compound, case, method, remark, Ta 4f7/2 XPS peak position on a Fermi-referenced binding-energy scale calibrated with one measured line [eV]
"bare θ-TaN(0001), ending in Ta", surface Ta atom (bonded to 3 N; level with the surface's top heavy atom; one of 12 alike), r2SCAN ΔSCF on r2SCAN+rVV10 geometries, "its lab check passed, but had no case like this; its calibration, in a metal, may not carry over", 22.60